the reaction Mo(PhMe)* → Mo* + PhMe* on Mo(110) by rev-vdW-DF2 (remark: this method missed its lab check) → E_TS − E_IS, with the adsorbed reactant as initial state 0.41 eV
splitting of CHNH2* into co-products NH2* and CH* on the (10-15) face of ruthenium by optB88-vdW//rev-vdW-DF2 (remark: the same calculation in rev-vdW-DF2 missed its lab check) → E_TS − E_IS, with the adsorbed reactant as initial state 0.96 eV